First-principles data

With hybrid DFT (HSE06), we obtain for oxygen interstitial close to the amorphous HfO2/amorphous In3GaZn2O8 interface (1.8 Å into the amorphous In3GaZn2O8 from interface 1, bonded to 1 Hf + 1 O at charge +2, bonded to 1 Hf + 2 Zn at charge -2) (remark: one site in one model; a metastable level; the glass itself may hold the carrier; its depth differs with its charge; this method missed its lab check; includes rebonding) an ε_vert(+1→0) − E_VBM(a-In3GaZn2O8) of 2.77 eV, a relaxation energy after the vertical transition from charge +1 to 0 of 2.28 eV and a mass-weighted displacement ΔQ between charge states +1 and 0 of 13.2 amu^½ Å.
Calculations on an O vacancy near the interface of amorphous Al2O3 on amorphous In3GaZn2O8 (0.6 Å into the amorphous In3GaZn2O8 from interface 2, at a site bonded to 1 Al + 1 Ga + 1 In) with hybrid DFT (HSE06) (remark: one site in one model; one charge is only metastable; the glass itself may hold the carrier; not converged with the cell's size; a lower structure may be missing; this method missed its lab check; includes rebonding) yield an ε_vert(+1→+2) − E_VBM(a-In3GaZn2O8) of 1.40 eV, a relaxation energy after the vertical transition from charge +1 to +2 of 1.59 eV and a mass-weighted displacement ΔQ between charge states +2 and +1 of 18.0 amu^½ Å.